* Mo(110)-(2×1)-O (θ = 1/2, 3-fold hollow sites), surface Mo atom (bonded to H, O and 10 Mo, and to S of the adsorbate; 1.1 Å below the adsorbate-free surface's top heavy atom) beside reacted HexSH (split into C6H13S (on Mo) and H (on Mo)), coverage 0.89 per nm²: r2SCAN on r2SCAN+rVV10 geometries (remark: other products may be lower) Bader charge on Mo in the ground state 0.66 e, atoms-in-molecules (AIM) charge on Mo with the core vacancy present and its charge counted 0.19 e